CaAg2Se2 in I4/mmm | PET-OMat-S (machine-learned potential) | wavenumber of the lowest-lying optical phonon at the Brillouin zone centre (negative if imaginary): 37.04 cm^-1
kesterite Cu2ZnSnSe4, uniaxially strained by -2% along [001] | PBEsol | wavenumber of the lowest-lying optical phonon at the Brillouin zone centre (negative if imaginary): 57.17 cm^-1 | isotropic average of the lattice thermal conductivity tensor at room temperature: 7.277 W m⁻¹ K⁻¹ | in-plane (⊥ c) lattice thermal conductivity at room temperature: 7.379 W m⁻¹ K⁻¹ | lattice contribution to the c-axis thermal conductivity at room temperature: 7.072 W m⁻¹ K⁻¹ | directionally averaged lattice thermal conductivity at room temperature without isotope scattering: 7.375 W m⁻¹ K⁻¹ [experiment: unstrained Cu2ZnSnSe4 (I-4): thermal conductivity 3.2 W/(m K)]